A nearest-neighbor $\mathrm{Fe_{Ga}}$–$\mathrm{As_{N}}$ pair in wurtzite gallium nitride (#186) (charge +1, spin 2, about C3v symmetry, nucleus: Fe with 3 N at 1.91 Å and 1 As at 2.30 Å, part of the defect and with the most spin) was studied in HSE06 (remark: transition-metal guests' couplings missed their lab check; may be spin-contaminated; the orbital term is left out, and may be large), where its ⁵⁷Fe hyperfine principal value of smallest magnitude equals -7.75 MHz, its principal component of the ⁵⁷Fe hyperfine tensor (second largest in magnitude) equals -7.75 MHz, its largest-magnitude principal component of A(⁵⁷Fe) equals -16.5 MHz and its core-polarization contribution to the ⁵⁷Fe isotropic hyperfine coupling constant equals -30.2 MHz.